Within hybrid DFT (HSE06), CrMo2O6 in P42/mnm is found to have a ΔEf of -2.0 eV atom⁻¹.
N1 Ta2 Zn4 in #143 was studied in DFT (r2SCAN), where its crystallographic density Dx equals 10.68 g/cc, its decomposition energy ΔEd (compound minus competing phases) equals 97 meV/atom, its E_coh equals 4.17 eV atom⁻¹ and its electronic density of states at the Fermi level N(EF) equals 0.26 per eV per atom.
Hf2 Pt1 S5 in #63 was studied in r2SCAN+rVV10, where its crystallographic density Dx equals 6.80 g/cc, its decomposition energy ΔEd (compound minus competing phases) equals 229 meV/atom, its E_coh equals 5.61 eV atom⁻¹ and its electronic density of states at the Fermi level N(EF) equals 0.35 per eV per atom.
Within r2SCAN+U, MgCd2FeSn2O8 in P2221 is found to have a bulk modulus B of 146 GPa.
Ni2 S1 Te1 in #12 was studied in r2SCAN+rVV10, where its atomic volume equals 17 Å^3/atom.
Within DFT (r2SCAN), Co3C2 in Immm is found to have an atomic volume of 10 Å^3/atom.
Within r2SCAN+U, BaFe4O7 in P-31c is found to have a maximum magnetic moment on an individual atom of 3.95 μB, a magnetisation μ0M of 0.00 T and a ferromagnetic stabilization energy relative to the lowest competing magnetic order of -280 meV per magnetic atom.
Ba2 Lu1 O5 in #14 was studied in DFT (r2SCAN), where its ΔEf equals -2.7 eV atom⁻¹.
Within HSE06+D3, MgCr2Te4 in Fd-3m is found to have a magnetization M of 0.9 μB per atom.
Fe16 Hf3 In1 Ti4 in #215 was studied in DFT (r2SCAN), where its bulk modulus B equals 147 GPa.
Mg1 N2 Zr1 in #141 was studied in diffusion Monte Carlo on cohesion (with LDA's fixed nodes), where its DMC cohesive energy equals 5.94 eV atom⁻¹.
Ca2 Cd1 Mg3 Ni1 S7 in #160 was studied in DFT (r2SCAN), where its ferromagnetic stabilization energy relative to the lowest competing magnetic order equals -7.9 meV per magnetic atom.